Simulation summary

Q: What does transition-state theory on HSE06-D3(BJ)//r2SCAN+rVV10 give for the reaction [C11H19O2]* + HfCl4 → Cl* + [C11H19O2]HfCl3 at a full inhibitor layer of 2,2,6,6-tetramethyl-3,5-heptanedione (enol) (bound by Hthd + NH2* → C11H19O2* + NH3; 1.7 per nm²), less one molecule per cell, on amorphous Si3N4 film surface with NH2 and NH site densities of 4.3 and 4.3 nm⁻², respectively (1.16 nm² periodic slab, gas held at 10 Pa) (remark: not checked against measurements; its edge-sharing tetrahedra may be unusually reactive; one patch of a glass that a learned potential made; the reference layer relaxed to a lower form; the slab has a lower form; with estimated vibrations)?
A: The base-10 logarithm of the unimolecular rate constant from the adsorbed state in s⁻¹ at 250 °C is -13.4.

Task: estimate the transition-state theory on ωB97M-V//r2SCAN+rVV10 result for the reaction Mo(CO)6 → Mo(CO)5* + CO at a full inhibitor layer of HCOOH (bound by HCOOH + OH* → CHO2* + H2O; 4.1 per nm²), less one molecule per cell, on OH-terminated amorphous SiO2 (4.1 OH nm⁻²) (1.45 nm² periodic slab, gas held at 10 Pa) (remark: not checked against measurements; one patch of a glass that a learned potential made; the slab has a lower form; with estimated vibrations).
Answer: base-10 logarithm of the unimolecular rate constant from the adsorbed state in s⁻¹ at 250 °C -4.3